Simulation summary

According to PBE0-D3(BJ)//ωB97X-D3(BJ), the gas-phase silylation Ni(acac)2 + SiH2Cl2 → Ni(SiHCl2)(acac) + Hacac, with Hacac as the enol form of acetylacetone (Hacac: acetylacetone (enol), acac: acetylacetonate) (remark: not checked against measurements; a ground state's spin is unsure; an atom bridges the metal and another atom in the product) has an enthalpy of reaction at 298 K of 127.1 kJ mol⁻¹.
At the PBEsol on rescaled r²SCAN geometries level, the Co-P pair (Co on Cu's site and P on Cu's site) in Cu [Fm-3m] (108-site supercell, 3.59 Å apart, on lattice sites 3.57 Å apart, sharing 4 host neighbours) (remark: the same calculation in r2SCAN missed its lab check on indium's pairs in Cu and Ag) shows an Eb (positive if bound) of -0.029 eV.
According to r²SCAN+rVV10, a surface O atom (bonded to H and 2 Zr; donating an H bond to O; level with the adsorbate-free surface's top heavy atom) beside reacted tBuOH (split into C4H9O (on Zr) and H (on O)) on bare monoclinic ZrO2(-111) (coverage 0.75 per nm²) (remark: other products may be lower) has an O-H bond distance of 1.00 Å, a d_min(O–Zr) of 2.13 Å, a maximum O–Zr bond length of 2.22 Å and a H···A contact length of the donated hydrogen bond (A = O) of 1.64 Å.
At the PBE0-D3(BJ)/SMD//B3LYP-D4 level, aqueous-phase Si–N bond cleavage by H2O in the silicon nitride model cluster Si(OH)3-NHSi(NH2)3 (3 further explicit waters, in pure water, an alternative to the lowest path found, associative path) (remark: this method missed its lab check; ωB97M-V's Si-N barriers are far below those from measured etch rates) shows an overall free-energy barrier ΔG‡ (25 °C, largest climb from the reactants or any earlier minimum) of 77.8 kJ mol⁻¹.
According to r2SCAN, Sc-for-Al substitution at the Al3Sc(111)‖w-AlN(000-1) (N-terminated) coincidence interface (one antisite atom per 1.16 nm², matched at 4:13 surface cells, rotated by 13.9°, AlN strained by 3.2% and 3.2%) (remark: not checked against measurements; an idealized interface, with no sites tried inside the AlN) has an impurity segregation energy at the most favourable site with respect to a substitutional lattice site in bulk Al3Sc (negative = exothermic) of -1.59 eV.
At the r²SCAN+rVV10//rev-vdW-DF2 level, N2 adsorbed on Si-terminated NbSi2(10-12) precovered with 5.9 N per nm² (1.53 nm² cell) (remark: the same calculation in rev-vdW-DF2 missed its lab check on clean surfaces; the surface itself rearranges; the layer rearranges into a lower form than its reference) shows an energy of adsorption (negative = exothermic) of -0.36 eV and a shift in adsorption energy vs. the clean surface (positive if weaker) of 0.09 eV.
According to transition-state theory on r²SCAN+rVV10 with RPBE's prefactor, a lone Sb adatom at a square-microfaceted A step on Co(0001) (remark: this method missed its lab check on barriers; the prefactor is assumed, and may be tenfold off) has an exchange-mediated step-descent rate per path, 25 °C of 9.6e+07 s⁻¹, an exchange-mediated step-descent rate per path, 100 °C of 6.4e+08 s⁻¹, an exchange-mediated step-descent rate per path, 250 °C of 5.6e+09 s⁻¹ and an exchange-mediated step-descent rate per path, 400 °C of 1.9e+10 s⁻¹.
At the rev-vdW-DF2 level, an ordered monolayer of the carboxylic acid C13H10O2 (R-COOH → RCOO* + ½ H2, R = biphenyl-4-yl) on bare Rh(111) (3.22 molecules per nm², 1 per cell) shows a mean molecule–substrate bond count of 2 per molecule and a mean bond length between adsorbate O and surface Rh of 2.08 Å.